| Crystal | Case | Functional | Remark | Quadrupole coupling C_Q of ¹¹⁵In [MHz] |
|---|---|---|---|---|
| amorphous InGaZnO4 of low density (4.75 g/cm³) | In atom (bonded to 5 O; to 4 O without the defect; 2.65 Å from the defect) at interstitial H (charge -1; as a hydroxyl; nearest metals Zn at 2.4 Å, In at 2.7 Å, In at 2.8 Å, Zn at 2.9 Å and In at 2.9 Å) | HSE06 on r²SCAN geometries | such values missed their lab check, which had only other elements; a learned potential made the glass; metals trap two of the electrons, and in HSE06 such forms are almost never as stable as charge +1; includes a lasting rearrangement of the glass | 77 |